Computed values

Interstitial Zn in the core of the full 60° dislocation of Si [Fd-3m] (Burgers vector 1/2⟨110⟩, line along ⟨110⟩, glide plane (111), core structure: glide set, with a 5/7 ring and its core atoms paired along the line, one defect per 15.4 Å of line) was studied in r²SCAN, where its distance from Zn to its nearest atom (at the core, charge 0) equals 2.67 Å, its Löwdin charge of Zn (at the core, charge 0) equals 0.82 e, its distance of its best site from the core's centre (charge 0) equals 0.9 Å and its excess Voronoi volume of its best site in the clean core (charge 0) equals 6.4 %. a single Zn atom inserted into the a-Si:H network at 10 at.% H (q = +2, average of the lowest-energy sites of the cells) was studied in r²SCAN (remark: this method missed its lab check; a learned potential made the glass; charge or spin leaves the guest in some cells), where its distance from Zn to its nearest atom equals 2.22 Å.